compound	symmetry	functional	remark	result
alpha-dicobalt silicide(013)	-	r²SCAN	on (013), next to Co	barrier to splitting adsorbed H2O in r2SCAN 0.96 eV; barrier to splitting gaseous H2O in r2SCAN 0.49 eV; energy of H2O's fragments side by side in r2SCAN -0.99 eV; transition-state energy for splitting H2O in r2SCAN 0.494 eV
Li<sub>5</sub>SbO<sub>5</sub>	C2/m	derived from HSE06, and from the study of self-trapping (r²SCAN+rVV10, with the carrier's self-interaction removed), with any spin-orbit correction	-	calculated band gap, with any spin-orbit shift, less the depth of the self-trapped electron's level 3.01 eV